First-principles data

compound & symmetry & method & frequency of the most intense IR-active phonon [cm⁻¹] & intensity of the strongest infrared line [km/mol] & combined IR intensity of all vibrational modes [km/mol] & frequency of the highest polar LO mode [cm⁻¹] \\
\hline
orthorhombic silicon diarsenide & - & r2SCAN+rVV10 and r2SCAN & 378 & 124 & 301 & 445 \\
Na$_{3}$SiO$_{3}$(OH)·H$_{2}$O & P2$_{1}$/c & r2SCAN meta-GGA & 3151 & 2164 & 10957 & 3219 \\
Mg2HgSe3 & Cc & r2SCAN+rVV10 and r2SCAN & 282 & 308 & 1520 & 325 \\
Ca$_{2}$AsPO$_{7}$ & Cm & r2SCAN meta-GGA & 1072 & 902 & 7621 & 1139 \\
CoCl$_{2}$·2H$_{2}$O & C2/m & r2SCAN+U+rVV10 and HSE06 & 3579 & 3233 & 7106 & 3650 \\
Mg3N2 & P63/mmc & r2SCAN meta-GGA & 399 & 1497 & 3958 & 731 \\
palladium metaarsenate & P-31m & PBEsol+U & 530 & 3592 & 6451 & 708 \\
holmium tantalate & C2/c & r2SCAN meta-GGA & 550 & 1265 & 5792 & 834 \\
Bi$_{3}$AsS$_{6}$ & Cmc2$_{1}$ & r2SCAN+rVV10 and r2SCAN & 131 & 982 & 7621 & 359 \\
MoSrF$_{5}$ & C2/c & r2SCAN+U and HSE06 & 493 & 671 & 1966 & 615 \\
SrLaCrO4 & I4mm & r2SCAN+U and HSE06 & 357 & 1729 & 6250 & 744 \\
Ag3FeV2O8 & C2/c & r2SCAN+U and HSE06 & 780 & 2875 & 13859 & 913 \\
LuNaCl$_{4}$ & Pbcn & r2SCAN+rVV10 and r2SCAN & 182 & 153 & 855 & 305 \\
Gd$_{3}$Se$_{4}$O$_{12}$F & P6$_{3}$mc & r2SCAN and HSE06 & 687 & 3113 & 10865 & 882 \\
LaAg2BiS4 & P2/m & r2SCAN meta-GGA & 121 & 988 & 4779 & 260 \\
Gd2S3-type yttrium oxide & - & r2SCAN meta-GGA & 305 & 1340 & 4452 & 637 \\